Simulation summary

BiGaO3 (space group C2/m) by SevenNet-l3i5 (machine-learned potential) => lowest q = 0 optical phonon frequency ν_opt (minus sign if imaginary) 42.48 cm⁻¹
Ba2ZrTiO6 (space group P4mm, #99) by PET-OMAD-S (machine-learned potential) => lowest q = 0 optical phonon frequency ν_opt (minus sign if imaginary) 84.95 cm⁻¹
Ru5Pt3Ni2 (space group P2/m) by MACE-MPA-0 (machine-learned potential) => lowest q = 0 optical phonon frequency ν_opt (minus sign if imaginary) 75.83 cm⁻¹
CdZn2SnSe2Te2 (space group Cmm2, #35) by SevenNet-0+D3(BJ) (machine-learned potential) (remark: doubtful: it relaxed to a cell whose proportions differ from the given one's by over 8%) => lowest q = 0 optical phonon frequency ν_opt (minus sign if imaginary) 25.45 cm⁻¹
CdCO3 (space group R-3c), on the lattice of MgCO3 by RPBE => lowest q = 0 optical phonon frequency ν_opt (minus sign if imaginary) -127.8 cm⁻¹
MgCdSTe (space group P3m1, #156), +3% biaxial strain in the (0001) plane, other dimensions held by PET-OMAD-S (machine-learned potential) => lowest q = 0 optical phonon frequency ν_opt (minus sign if imaginary) 42.27 cm⁻¹
R8 silicon (space group R-3, #148) by EDIP (force field) (remark: doubtful: it relaxed to a cell whose proportions differ from the given one's by over 8%) => lowest q = 0 optical phonon frequency ν_opt (minus sign if imaginary) -39.73 cm⁻¹
As2Te2Se (space group R3m, #160), on the lattice of As2Te2S by PBE+D3(BJ) => lowest q = 0 optical phonon frequency ν_opt (minus sign if imaginary) 48.96 cm⁻¹
TiSiO4 (space group F-43m), at 2 GPa by PBEsol => lowest q = 0 optical phonon frequency ν_opt (minus sign if imaginary) -77.86 cm⁻¹, ε∞ (isotropic average) 2.587, direction-averaged n(0) 1.608, birefringence Δn (ne − no) 0.000
Mo6PtAl (space group P-4m2) by EAM (force field) => lowest q = 0 optical phonon frequency ν_opt (minus sign if imaginary) 79.40 cm⁻¹
HfF2I2 (space group Cmmm, #65) by PET-OMAD-S+D3(BJ) (machine-learned potential) => lowest q = 0 optical phonon frequency ν_opt (minus sign if imaginary) 32.33 cm⁻¹
InAl2P3 (space group I-4m2, #119), on the lattice of InAl2As3 by LDA => lowest q = 0 optical phonon frequency ν_opt (minus sign if imaginary) 91.58 cm⁻¹, ε∞ (isotropic average) 9.758
Ge2Si (space group I-4m2, #119), +2% biaxial strain in the (001) plane by GFN1-xTB (tight binding) => lowest q = 0 optical phonon frequency ν_opt (minus sign if imaginary) 71.95 cm⁻¹
BAlSb2 (space group P-4m2, #115), +2.4% uniaxial strain along [110] by MACE-MPA-0 (machine-learned potential) => lowest q = 0 optical phonon frequency ν_opt (minus sign if imaginary) 80.62 cm⁻¹
L12 Pd3Au (space group Pm-3m, #221), +2% biaxial strain in the (110) plane by EAM (force field) => lowest q = 0 optical phonon frequency ν_opt (minus sign if imaginary) 102.0 cm⁻¹
Hf2AgCd (space group P4mm, #99), +1.5% biaxial strain in the (001) plane by PET-OMAD-S (machine-learned potential) => lowest q = 0 optical phonon frequency ν_opt (minus sign if imaginary) 84.52 cm⁻¹
Pb2Zn2SSe3 (space group Pm, #6) by SevenNet-l3i5 (machine-learned potential) => lowest q = 0 optical phonon frequency ν_opt (minus sign if imaginary) 31.51 cm⁻¹
AgIn2Sn (space group R3m, #160) by SevenNet-l3i5 (machine-learned potential) => lowest q = 0 optical phonon frequency ν_opt (minus sign if imaginary) 11.00 cm⁻¹
lithium aluminum disulfide (space group P3m1, #156) by PBEsol => lowest q = 0 optical phonon frequency ν_opt (minus sign if imaginary) 79.34 cm⁻¹, ε∞ (isotropic average) 4.550, direction-averaged n(0) 2.133
PdPtGeSi (space group Pm, #6) by PET-OMat-S (machine-learned potential) => lowest q = 0 optical phonon frequency ν_opt (minus sign if imaginary) 54.29 cm⁻¹
Zn2AsI (space group P3m1, #156) by PBE+D3(BJ) => lowest q = 0 optical phonon frequency ν_opt (minus sign if imaginary) 32.03 cm⁻¹
ordered Si0.5Ge0.5 (space group Pmm2, #25), +0.8% biaxial strain in the (001) plane by GFN1-xTB (tight binding) => lowest q = 0 optical phonon frequency ν_opt (minus sign if imaginary) 77.30 cm⁻¹
GaB5N3As3 (space group Cm, #8) by PET-OMAD-S (machine-learned potential) => lowest q = 0 optical phonon frequency ν_opt (minus sign if imaginary) 145.7 cm⁻¹
CdCl2-type nickel chloride, at 3 GPa by PET-OMat-S+D3(BJ) (machine-learned potential) => lowest q = 0 optical phonon frequency ν_opt (minus sign if imaginary) 186.3 cm⁻¹
magnesium germanium nitride (space group R3m, #160) by r²SCAN => lowest q = 0 optical phonon frequency ν_opt (minus sign if imaginary) 161.9 cm⁻¹
NbMo3As4 (space group Pm) by PET-MAD-S 1.6 (machine-learned potential) => lowest q = 0 optical phonon frequency ν_opt (minus sign if imaginary) 111.9 cm⁻¹
zinc tin nitride (space group R3m, #160) by PBE => lowest q = 0 optical phonon frequency ν_opt (minus sign if imaginary) 86.40 cm⁻¹
defect chalcopyrite cadmium thiogallate by PBE => lowest q = 0 optical phonon frequency ν_opt (minus sign if imaginary) 79.16 cm⁻¹, ε∞ (isotropic average) 5.856, direction-averaged n(0) 2.420, birefringence Δn (ne − no) 0.003 [measured: electronic permittivity 6.2 (along c, 300 K), refractive index 2.3 (single crystal, at 500 nm, in the basal plane)]
Ba3GeTe4 (space group Pm-3m) by MACE-MPA-0 (machine-learned potential) => lowest q = 0 optical phonon frequency ν_opt (minus sign if imaginary) -145.0 cm⁻¹
YAl3Te4 (space group I422, #97) by SevenNet-0 (machine-learned potential) => lowest q = 0 optical phonon frequency ν_opt (minus sign if imaginary) -79.44 cm⁻¹
hcp tantalum (space group P63/mmc, #194) by PET-OMat-S (machine-learned potential) => lowest q = 0 optical phonon frequency ν_opt (minus sign if imaginary) -68.20 cm⁻¹
ZrSiGe2 (space group Pmm2, #25) by MACE-MPA-0 (machine-learned potential) => lowest q = 0 optical phonon frequency ν_opt (minus sign if imaginary) -70.13 cm⁻¹